DFT results

Within DFT-r2SCAN, LaScNpO6 (P-31c) is found to have an elastic stiffness C11 of 223 GPa, an elastic stiffness C12 of 129 GPa, an elastic stiffness C13 of 89.1 GPa, an elastic stiffness C33 of 129 GPa, an elastic stiffness C44 of 56.8 GPa and an elastic stiffness C15 of 15.8 GPa.
Within r2SCAN+rVV10, Sr2Ca2Bi2Se (I4/mmm) is found to have an elastic stiffness C11 of 90.7 GPa, an elastic stiffness C12 of 6.0 GPa, an elastic stiffness C13 of 11.9 GPa, an elastic stiffness C33 of 87.2 GPa, an elastic stiffness C44 of 15.5 GPa and an elastic stiffness C66 of 16.4 GPa.
Mg2Zn2Ga3 (C2/m) was studied in DFT-r2SCAN, where its elastic stiffness C11 equals 83.5 GPa, its elastic stiffness C12 equals 44.3 GPa, its elastic stiffness C13 equals 45.7 GPa, its elastic stiffness C22 equals 93.8 GPa, its elastic stiffness C23 equals 48.2 GPa and its elastic stiffness C33 equals 103 GPa.
Ca₃RhIn (Fmmm, #69) was studied in DFT-r2SCAN, where its elastic stiffness C11 equals 81.0 GPa, its elastic stiffness C12 equals 25.6 GPa, its elastic stiffness C13 equals 26.2 GPa, its elastic stiffness C22 equals 62.1 GPa, its elastic stiffness C23 equals 22.4 GPa and its elastic stiffness C33 equals 70.3 GPa.
Within r2SCAN+U, LiCoPdO4 (Imma) is found to have an elastic stiffness C11 of 246 GPa, an elastic stiffness C12 of 76.9 GPa, an elastic stiffness C13 of 100 GPa, an elastic stiffness C22 of 255 GPa, an elastic stiffness C23 of 117 GPa and an elastic stiffness C33 of 220 GPa.
Within DFT-r2SCAN, NiPt₅ (Cmmm, #65) (remark: elastically unstable) is found to have an elastic stiffness C11 of 465 GPa, an elastic stiffness C12 of 182 GPa, an elastic stiffness C13 of 177 GPa, an elastic stiffness C22 of 398 GPa, an elastic stiffness C23 of 96.2 GPa and an elastic stiffness C33 of 411 GPa.
Within DFT-r2SCAN, Zr₂MnNi₃ (P6₃/mmc, #194) is found to have an elastic stiffness C11 of 270 GPa, an elastic stiffness C12 of 78.9 GPa, an elastic stiffness C13 of 102 GPa, an elastic stiffness C33 of 272 GPa and an elastic stiffness C44 of 48.5 GPa.
Ti₂PdPt₉ (P4/mmm, #123) was studied in DFT-r2SCAN, where its elastic stiffness C11 equals 347 GPa, its elastic stiffness C12 equals 205 GPa, its elastic stiffness C13 equals 202 GPa, its elastic stiffness C33 equals 349 GPa, its elastic stiffness C44 equals 108 GPa and its elastic stiffness C66 equals 125 GPa.